non-crystalline Ga-Zn oxide of metal composition Ga:Zn = 1:5, Zn atom (bonded to 4 O; 2.73 Å from the defect) at an O vacancy (charge +2; the missing O was bonded to 1 Ga and 2 Zn; nearest metals Ga at 2.4 Å, Zn at 2.7 Å, Zn at 2.7 Å, Zn at 2.7 Å and Zn at 2.8 Å) / r2SCAN (remark: not checked against measurements; a learned potential made the glass; without the cell's charged background, about 0.2 eV higher per unit of positive charge; with the core hole its sign may differ) / initial-state Zn 1s binding energy relative to the average for zinc in the defect-free film: -0.12 eV / Zn 1s BE shift (initial state only, same atom, defective minus pristine): 0.19 eV
ferroelectric orthorhombic hafnium oxide, point defect Y_Hf, charge 0, spin 1/2, about C1 symmetry, nucleus: O with 2 Hf at 2.02 to 2.13 Å and 1 Y at 2.43 Å, 2.34 Å from the atom with the most spin / r²SCAN on HSE06 geometries (remark: a lower, rearranged state exists; the defect's images may have set the spin's place; the electron may be partly the host's own) / ¹⁷O NQCC: -5.62 MHz / site spin magnetisation (Voronoi-cell integration): 0.356 electrons
indium antimonide-I, point defect Sr_In, Δμ_i = 0 for all elements, relative to the elemental phases / HSE06 (remark: an unsure finite-size correction; not checked against measurements) / ΔH_f (E_F = E_VBM + E_g/2): 0.41 eV / favored charge state for the Fermi level at the gap center: -1 e / charge-state 0 formation energy (E_F at the VB maximum): 0.44 eV / charge-state -1 formation energy (E_F at the VB maximum): 0.59 eV
the reaction AlH(CH3)2* → AlH(CH3)* + CH3* on Al-terminated RuAl(100) precovered with 13.0 F per nm², 1.07 nm² cell / harmonic transition-state theory on optB88-vdW//rev-vdW-DF2 (remark: the same calculation in rev-vdW-DF2 missed its lab check on clean surfaces' barriers; a bond is so stretched that an adsorbate may be little more than its pieces; the layer rearranges into a higher form than its reference, and a lower one may exist; the surface itself rearranges; the barrier may be too high, as the path starts above the reactants' lowest state; the saddle has no imaginary mode on a rigid slab; the saddle is mainly another motion than the bond's breaking) / log₁₀(k_−1/s⁻¹), reverse step, per site with θ = 1 for each reacting adsorbate, T = 300 °C: -14.0